1. Cd9O2S7 [P-4m2], carriers: electrons: HSE06 hybrid DFT (remark: or more) me* (HSE06, heaviest direction) 50 mₑ
2. Lu2AgGa3(10-13) surface [P3m1, No. 156]: r2SCAN meta-GGA surface energy σ 1.31 J/m²
3. WN [Pm-3m]: r2SCAN meta-GGA enthalpy of formation -0.48 eV per atom [experiment: WN (δ, WC-type, P-6m2): formation enthalpy -24.5 kJ/mol, or -0.127 eV/atom (298 K)]
4. Hf2Os3Ge [R-3m]: r2SCAN meta-GGA mean atomic volume 16.4 Å³/atom